DFT results

We ran GGA-PBEsol on a neutral Ti antisite on the Zr site in CNTiZr (R3m, #160) (28-atom cell, from the pure elements) and found that its E_f is 0.15 eV.

When a neutral Sc-site vacancy (next to 1 Ni, 6 Sc and 7 Zn) in intermetallic Sc6NiZn5 (Cmmm, #65) (36-atom cell, from the pure elements) is calculated with PET-OMAD-S (machine-learned potential), the E_f is 2.16 eV.

We ran PET-OMAD-S (machine-learned potential) on a neutral Cu-site vacancy (site 4 of 5) in intermetallic ScZrCu10 (Pmmm, #47) (24-atom cell, from the pure elements) and found that its E_f is 1.26 eV.

We ran r²SCAN on a neutral Nb antisite on the Pd site (site 2 of 4) in intermetallic Hf2NbPd9 (P4/mmm, #123) (24-atom cell, from the pure elements) and found that its E_f is 1.94 eV.

When a neutral P-site vacancy (site 3 of 5) in ordered In0.25Al0.75P0.625As0.375 (P3m1, #156) (48-atom cell, from the pure elements) is calculated with r²SCAN (remark: doubtful), the E_f is 2.90 eV.

We ran OFR2 on the neutral Sc self-interstitial in intermetallic ScAg8 (I4/mmm, #139) (27-atom cell, Ag-rich) (remark: doubtful: it includes the strain energy of another functional's geometry) and found that its E_f is 3.91 eV.

We ran r²SCAN on a neutral F-site vacancy (site 2 of 2) in silver vanadium fluoride AgVF6 (P4_2/mcm, #132) (32-atom cell, from the pure elements) and found that its E_f is 2.73 eV.

We ran PET-OMat-S (machine-learned potential) on a neutral Pd antisite on the Ag site in intermetallic Pd6NiAg (P4/mmm, #123) (32-atom cell, from the pure elements) and found that its E_f is 0.10 eV.

When a neutral S vacancy (site 2 of 4) in TaNb2MoS8 (Pmm2) (24-atom cell, from the pure elements) is calculated with HSE06+D3(BJ) (remark: doubtful: it includes the strain energy of another functional's geometry), the E_f is 2.85 eV.

When a neutral Mo-site vacancy (site 3 of 4) in intermetallic TaMo3 (P4/mmm, #123) (32-atom cell, Mo-rich) is calculated with MACE-MPA-0 (machine-learned potential), the E_f is 3.48 eV.

When the neutral Sn self-interstitial in lead cadmium tin selenide Pb4Cd3SnSe8 (Pm, #6) (32-atom cell, from the pure elements) is calculated with MACE-MPA-0 (machine-learned potential) (remark: doubtful: a label or description may not fit the structure that was computed), the E_f is 0.91 eV.

We ran GGA-PBEsol on a neutral In-site vacancy (site 1 of 3) in ordered In0.875Al0.125As (I-4m2, #119) (32-atom cell, from the pure elements) and found that its E_f is 3.21 eV.

We ran GGA-PBEsol on a neutral P-site vacancy in B4GaP4Sb (I-4, #82) (30-atom cell, from the pure elements) and found that its E_f is 4.50 eV.

We ran r²SCAN on a neutral Sr-site vacancy (5-fold site) in strontium cadmium arsenide Sr2CdAs2 (Cmc2_1, #36) (30-atom cell, from the pure elements) and found that its E_f is 4.83 eV.

When a neutral Si-site vacancy in BFe6Si2 (P31m, #157) (27-atom cell, from the pure elements) is calculated with HSE (remark: doubtful: it includes the strain energy of another functional's geometry), the E_f is 0.83 eV.

When a neutral La-site vacancy in lanthanum iron silicide LaFeSi3 (I4mm, #107) (25-atom cell, from the pure elements) is calculated with DFT-LDA (remark: doubtful: it includes the strain energy of another functional's geometry), the E_f is 5.10 eV.

When a neutral K-site vacancy (site 2 of 2) in potassium indium chloride K3InCl6 (R-3, #148) (30-atom cell, from the pure elements) is calculated with r²SCAN, the E_f is 5.91 eV.

We ran GGA-PBEsol on a neutral Sc-site vacancy (site 2 of 2) in ordered Sc0.4Ga0.2Al0.4N (R3m, #160) (40-atom cell, from the pure elements) (remark: doubtful) and found that its E_f is 8.72 eV.

We ran SevenNet-l3i5 (machine-learned potential) on a neutral K vacancy (14-fold site) in K5AgO2Cl2 (Cmmm) (30-atom cell, from the pure elements) and found that its E_f is 1.37 eV.

When a neutral F vacancy in HCuOF (P21/c) (32-atom cell, from the pure elements) is calculated with TM (remark: doubtful: it includes the strain energy of another functional's geometry), the E_f is 3.59 eV.

We ran r²SCAN on a neutral Cd vacancy in BeCdSSe (P3m1) (36-atom cell, from the pure elements) and found that its E_f is 1.95 eV.

We ran GGA-PBEsol on neutral Cu at an interstitial site in Mg2N4SiTi (Pmn2_1, #31) (32-atom cell, from the pure elements) and found that its E_f is 4.31 eV.

When a neutral C vacancy in Ti2GaC (R-3m) (28-atom cell, from the pure elements) is calculated with r2SCAN+SOC (remark: doubtful: it includes the strain energy of another functional's geometry), the E_f is 3.43 eV.

We ran GGA-PBEsol on a neutral Ba vacancy (site 1 of 2) in Ba3YSb2O9 (P-3m1) (30-atom cell, from the pure elements) and found that its E_f is 5.24 eV.

When a neutral In-site vacancy (site 2 of 2) in intermetallic Au12CuIn3 (P4/mmm, #123) (32-atom cell, from the pure elements) is calculated with BEEF-vdW (remark: doubtful: it includes the strain energy of another functional's geometry), the E_f is 0.13 eV.

We ran GGA-PBEsol on a neutral Li vacancy in RbLi2YCl6 (R-3) (40-atom cell, from the pure elements) and found that its E_f is 5.01 eV.

We ran r²SCAN on a neutral Sb-site vacancy in cesium tin antimonide Cs2SnSb2 (C2/c, #15) (30-atom cell, from the pure elements) and found that its E_f is 1.21 eV.

When the neutral Sr self-interstitial in As3GeRh6Sr (P-6m2, #187) (33-atom cell, from the pure elements) is calculated with r²SCAN (remark: doubtful: a reported test of magnetic order or of stability may not show what is said of it), the E_f is 6.87 eV.

We ran GGA-PBEsol on a neutral Pt antisite on the Y site in intermetallic YPtAg2 (I4/mmm, #139) (36-atom cell, from the pure elements) and found that its E_f is 3.08 eV.

We ran GGA-PBEsol on a neutral N antisite on the C site in C6FeMn2N6 (P-31m, #162) (30-atom cell, from the pure elements) and found that its E_f is 0.61 eV.

We ran HSE on a neutral P vacancy (site 2 of 4) in In5Ga3P4As4 (R3m) (48-atom cell, from the pure elements) (remark: doubtful: it includes the strain energy of another functional's geometry) and found that its E_f is 3.24 eV.

We ran SevenNet-l3i5 (machine-learned potential) on a neutral B-on-Fe antisite (14-fold site) in Fe12B5Si (Immm) (36-atom cell, from the pure elements) and found that its E_f is 2.02 eV.